Within optB88-vdW//rev-vdW-DF2, splitting of chemisorbed AlH₃F into adsorbed AlH₃ and a fluorine adatom on Al-terminated RuAl(100) (remark: the same calculation in rev-vdW-DF2 missed its lab check) is found to have an intrinsic activation energy of the surface step, from the adsorbed reactant of 0.82 eV.
the dissociation step *Ru(CO)₂ → *Ru(CO) + *CO on O/Ru(0001) with 11.8 O atoms per nm² already on the surface (A = 1.02 nm²) was studied in RPBE//rev-vdW-DF2 (remark: the barrier may be too high, as the path starts above the reactants' lowest state; the saddle has no imaginary mode on a rigid slab; the barrier may be too low, as DFT didn't follow the whole path), where its intrinsic activation energy of the surface step, from the adsorbed reactant equals 1.00 eV, its ETS − E(separately adsorbed products) equals 1.21 eV and its transition-state energy relative to that on the clean surface, both referenced to the gas phase equals 1.85 eV.
decomposition of adsorbed Rh(CH₃)(PF₃)₂ to adsorbed Rh(PF₃)₂ and adsorbed CH₃ on the Rh(211) surface was studied in rev-vdW-DF2 (remark: this method missed its lab check), where its intrinsic activation energy of the surface step, from the adsorbed reactant equals 0.07 eV.
Mo(PF)F(a) → Mo(PF)(a) + F(a) on the Mo(110) facet was studied in RPBE//rev-vdW-DF2, where its intrinsic activation energy of the surface step, from the adsorbed reactant equals 0.63 eV.